{"formula": "Ti₂RuAl", "sg": "P4/mmm", "xc": "r2SCAN", "min. optical phonon freq. at Γ (imag. as negative) [cm-1]": 172.1}